Calculated properties

compound & symmetry & system & theory & binding energy from the Fermi level [eV] & binding energy shift [eV] & initial state part of the shift [eV] & screening part of the shift [eV] \\
\hline
TiRu7O16 (titanium ruthenium oxide) & Immm, no. 71 & O 1s, reference: IrO2, in space group 136 & DFT-r2SCAN & 529.21 & -0.79 & -0.85 & 0.06 \\